DFT results

| Formula | Space group | Functional | Result | measured |
|---|---|---|---|---|
| MnCo4Ga5 | P4/mmm | r2SCAN | total magnetic moment per atom 0.0 μ_B/atom | - |
| cubic KF (potassium fluoride) | Fm-3m, cubic | HSE06 | calculated minimum direct energy gap 8.26 eV | band gap 10.7 eV (rocksalt) |
| orthorhombic In<sub>3</sub>AlF<sub>6</sub> | Immm, orthorhombic | r2SCAN | crystallographic density D<sub>x</sub> 4.53 g cm⁻³; E<sub>compound</sub> − E<sub>competing</sub> phases 86 meV/atom; cohesive energy of the solid 4.19 eV per atom | - |
| orthorhombic BaCd<sub>2</sub>O<sub>3</sub>(010) surface | Pmmn, orthorhombic | r2SCAN+rVV10 | specific surface energy 1.0 J/m2 | - |